Simulation summary

Within r2SCAN meta-GGA, the half-Heusler MgPdSb(211) surface is found to have a surface energy per unit area of 1.00 J m-2. Within r2SCAN+rVV10, Ru₂SeS₃ [P2₁] is found to have a volume of 15.5 Å³ per atom. Within r2SCAN meta-GGA, Ag2MnSiSe4 [Pc] is found to have an incompressibility of 52 GPa. Within r2SCAN meta-GGA, the (310) surface of Co7Ni2 [Cmcm] is found to have a WF of 4.74 eV. The (111) surface of WO3 [P4/nmm] was studied in r2SCAN meta-GGA, where its surface energy per unit area equals 0.64 J m-2. Ta₆RhAu [Pm3̄] was studied in r2SCAN, from the Fermi surface, where its mean plasma energy ħω_p equals 3.18 eV. In experiments on LaCuOS (P4/nmm), the density is 6.14 g/cm³ (measured density). Within r2SCAN meta-GGA, lanthanum copper oxysulfide (LaCuOS) [P4/nmm] is found to have a density ρ of 6.17 g/cm³, an energy above the convex hull of competing phases of -22 meV/atom and a cohesion energy of 5.67 eV atom⁻¹. Within linear response in r2SCAN, Pd₅InP [P4/mmm] is found to have an electron-phonon coupling constant λ (r2SCAN) of 0.13. MgIn2O4 [Imma] (temperature: 300, mass of: In, mass: 96.0) was studied in Boltzmann equation in PET-MAD, on a structure that the potential relaxed and DFT didn't, with In's mass set to 96, where its relative coherence contribution to the lattice thermal conductivity at 300 K (BTE, machine-learned potential, mass of one element modified) equals 1.58 %, its 4ph share of the total scattering rate of heat-carrying phonons at 300 K (phonon BTE with an ML potential, mass substitution on one element) equals 3.2 %, its κ-weighted median phonon MFP at 300 K with mass substitution on one element (Boltzmann transport, ML force field) equals 112.8 nm, its a-axis lattice thermal conductivity at 300 K (BTE, machine-learned potential, atomic mass of one element modified) equals 16.89 W/m-K, its κ_ph,b (300 K, BTE with an ML potential, modified mass for one atomic species) equals 21.61 W/m-K and its lattice thermal conductivity along the c axis at 300 K (BTE, machine-learning potential) with the atomic mass of one element changed equals 18.49 W/m-K. the Ga₃AlN₄(230) surface [Pmn2₁] was studied in r2SCAN meta-GGA, where its surface energy per unit area equals 2.06 J m-2. Within AMSET without the carriers' screening of phonons (r2SCAN's bands fitted to HSE06's, with spin-orbit coupling), Ba₃BiBO₃ [P6₃/mmc] is found to have a Fröhlich scattering fraction for holes in the impurity-free crystal at 900 K of 96 %, an AMSET p-type PF_best/PF_worst at 900 K and the optimal doping for the best axis of 9.8, an AMSET best-axis power factor S²σ at optimal hole doping at 900 K of 8.3 μW/(cm K²), a hole conductivity σ_p from AMSET (10¹⁹ holes/cm³, 900 K) of 2 S/cm and an AMSET carrier mobility at a p-type doping level of 10¹⁹ cm⁻³ and T = 900 K of 1 cm²/(V s). YO [R-3m] was studied in r2SCAN meta-GGA, where its incompressibility equals 113 GPa. Hf₂ZrN₄ [Cmcm] was studied in r2SCAN with independent particles and HSE06's gap, where its variation of the optical absorption onset with polarisation equals 0.55 eV, its ion-clamped dielectric constant within the independent-particle approximation (IPA) equals 9.61, its theoretical maximum solar cell efficiency for a film 500 nm thick equals 12.8 % and its abs. coeff. (589 nm) equals 19.31 per μm. Within r2SCAN with independent particles and HSE06's gap, dolomite-type barium titanium borate is found to have an Abbe coefficient of 29.1, a variation of the optical absorption onset with polarisation of 0.05 eV, an ion-clamped dielectric constant within the independent-particle approximation (IPA) of 3.53, a theoretical maximum solar cell efficiency for a film 500 nm thick of 0.0 % and an abs. coeff. (589 nm) of 0.00 per μm. Pd₃₂Ga₃Te₉ [R3] was studied in r2SCAN meta-GGA, where its middle principal plasma frequency normalised by the highest equals 1, its solar absorptance α_s (flat surface) equals 40 %, its light transmittance τ_v of a layer of thickness 10 nm under daylight illumination equals 30 %, its −ε′/ε″ (633 nm) equals 0.23, its optical reflectivity at a wavelength of 633 nm equals 55 % and its ΔR between polarizations at 633 nm equals 3 points. BaPtZn₃ [Imma] was studied in r2SCAN meta-GGA, where its shear modulus μ equals 23 GPa and its Young's modulus equals 62 GPa. TbCuO₂ [R3̄m] was studied in r2SCAN meta-GGA, where its lattice thermal conductivity along the a axis at 300 K from the Boltzmann transport equation with r2SCAN equals 15.71 W/m-K, its b-axis lattice thermal conductivity at 300 K from the Boltzmann transport equation with r2SCAN equals 15.71 W/m-K, its lattice thermal conductivity along [001] at 300 K obtained by solving the BTE with r2SCAN force constants equals 16.33 W/m-K, its thermal-conductivity-weighted median phonon mean free path at 300 K from r2SCAN BTE calculations equals 134.3 nm, its directionally averaged lattice thermal conductivity κ_l at 300 K for a monoisotopic composition (Peierls–Boltzmann equation, r2SCAN) equals 16.01 W/m-K and its four-phonon scattering fraction for heat-carrying modes at 300 K from the Boltzmann transport equation with r2SCAN equals 17.6 %. Within HSE06 hybrid DFT, columbite manganese(II) niobate (remark: without scattering by spins) is found to have a HSE06 lattice thermal conductivity in the a direction at 300 K from the phonon BTE of 3.66 W/m-K, a lattice thermal conductivity along the b axis at 300 K from the Boltzmann transport equation with HSE06 of 3.75 W/m-K, a c-axis lattice thermal conductivity at 300 K from the Boltzmann transport equation with HSE06 of 6.17 W/m-K, a HSE06-BTE average κ_lat at 300 K with no isotope scattering of 4.54 W/m-K and a κ_L along the highest-κ_L direction (BTE, HSE06, 300 K) of 6.17 W/m-K. Within the Boltzmann equation for a metal (on r2SCAN's electron-phonon coupling, with PBEsol's spin-orbit correction), Hf₃Si₂ [P4/mbm] is found to have an electron λ_mfp (300 K, r2SCAN, any SOC correction applied) of 4.3 nm, a phonon contribution to the electrical resistivity at 300 K at the r2SCAN level, with any spin-orbit coupling (SOC) correction included of 38.07 micro-ohm cm, a r2SCAN square-wire resistivity ρ (w = 8 nm, T = 300 K, any SOC correction included) of 44.2 micro-ohm cm, a Drude relaxation time at 300 K (r2SCAN, with any spin-orbit correction) of 10.8 fs, a resistivity anisotropy ρ_max/ρ_min of 1.35 and a lowest principal resistivity ρ_min at 300 K (phonon scattering only) of 31.46 micro-ohm cm. Within r2SCAN meta-GGA, ScTaB₄ [Immm] is found to have a magnetic moment of 0.00 μ_B/atom. AlS [P63/mmc] was studied in r2SCAN+rVV10, where its largest principal value of the lattice thermal conductivity tensor at 300 K from r²SCAN with van der Waals interactions equals 57.9 W/m-K. Within r2SCAN meta-GGA, the B2 MgAg(210) surface is found to have a WF of 3.86 eV. La₂SbS₅ [P1̄] was studied in HSE06 hybrid DFT, where its calculated E_g equals 0.00 eV. Within r2SCAN, with independent particles, NdCrB4 [Pbam] is found to have a 365 nm k value of the film of 2.17 and a n_film(365 nm) of 2.81. Within r2SCAN meta-GGA, Sr₂GaGeN [P2₁/m] is found to have a shear modulus μ of 37 GPa and a Young's modulus of 89 GPa. orthorhombic lanthanum scandium oxide (temperature: 300, mass of: La, mass: 88.9) was studied in Boltzmann equation in r2SCAN, with La's mass set to 88.9, where its wave-like tunneling fraction of the lattice thermal conductivity at 300 K from the Boltzmann transport equation in r2SCAN with the mass of one element altered equals 9.15 %, its 4-phonon to total scattering rate ratio τ_4ph⁻¹/τ_tot⁻¹ for heat-carrying modes with one element's mass rescaled (phonon BTE, r2SCAN, 300 K) equals 8.0 %, its mean free path Λ_50 at which the normalized cumulative κ_lat reaches 0.5 (r²SCAN BTE, one element's mass modified, T = 300 K) equals 50.8 nm, its a-axis lattice thermal conductivity κ_lat at 300 K with mass substitution on one element (r2SCAN, phonon BTE) equals 4.74 W/m-K, its r2SCAN lattice thermal conductivity κ_lat in the b direction at 300 K from the Boltzmann transport equation with one element's mass altered equals 5.66 W/m-K and its c-axis lattice thermal conductivity at 300 K from the Boltzmann transport equation in r2SCAN with the atomic mass of one element altered equals 5.50 W/m-K. Within Ziman's formula (on r2SCAN's electron-phonon coupling, with PBEsol's spin-orbit correction), hafnium silicon selenide (HfSiSe) [P4/nmm] is found to have a (1/ρ)(dρ/dT) of the phonon-limited resistivity at 300 K in r2SCAN with any SOC correction of 0.395 % per K. NiTa₈C₄S₈ [R3̄m] was studied in r2SCAN, for the best-conducting or the mean polarisation (remark: above a zero of ε1 at 1.88 eV that is too damped to count), where its lowest plasmon resonance energy (max-conductivity or avg. polarization) equals 22.55 eV. Within r2SCAN meta-GGA, Zn₅TeSe₄ [I4̄m2] is found to have a shear modulus μ of 29 GPa and a Young's modulus of 75 GPa. Within vdW-DF-cx, Hf₂CuAl₃ [R3̄m] is found to have a volume of 16.3 Å³ per atom. tungsten(IV) chloride (WCl₄) [C2/m] was studied in the Bethe-Salpeter equation for an X-ray absorption spectrum (on r2SCAN's bands) (remark: at one of Cl's 3 sites), where its σ_abs at the first Cl K-edge XAS peak (BSE) equals 0.11 Mb. NdAu₆Si₂ [P4/mmm] was studied in r2SCAN meta-GGA, where its incompressibility equals 130 GPa.